| crystal | case | method | remark | vacuum level shift relative to the unmodified surface, referenced to the electrostatic potential deep in the slab [eV] |
|---|---|---|---|---|
| hydroxylated monoclinic ZrO₂ (001) slab, 7.5 bridging OH per nm², 1.9 OH per nm² replaced by F | 1.07 nm² cell | r2SCAN+rVV10 | - | 0.30 |
| H-saturated 4H-SiC(000-1) (one H on each topmost C) after 12.2 O/nm² of adsorption | 0.98 nm² cell | RPBE//r2SCAN+rVV10 | a rebuilt layer, which a real surface needn't reach; on the hexagonally stacked one of this polytype's two terraces; r2SCAN+rVV10 missed its lab check on level shifts | 0.23 |
| F-bearing a-SiO₂ + 4.1 HF(ads)/nm² in a rearranged geometry | 1.45 nm² cell | r2SCAN+rVV10 | a rebuilt layer, which a real surface needn't reach; one patch of a glass that a learned potential made | -0.03 |
| HF-covered fluorinated anatase TiO₂(001) (4.7 terminal F and 4.7 adsorbed HF per nm²) | 1.28 nm² cell | RPBE//r2SCAN+rVV10 | a rebuilt layer, which a real surface needn't reach | -0.63 |